First-principles data

Crystal & Space group & Functional & Result \\
\hline
diphosphorus triselenide & R$\bar{3}$m, No. 166 & PET-OMat-S+D3(BJ) (machine-learned potential) & bulk elastic modulus 37 GPa \\
ordered Sn$_{0.125}$Si$_{0.875}$ & P$\bar{4}$3m, No. 215 & PBE & enthalpy of formation 0.1 eV per atom \\